P substituting for Al at the Σ3 (111)[1-10] symmetric tilt grain boundary in CsCl-type RuAl, solute coverage of 1.62 nm⁻² by PBEsol (remark: not checked against measurements) → E_seg (best site, relative to the matching site in bulk RuAl, negative if bound) -0.08 eV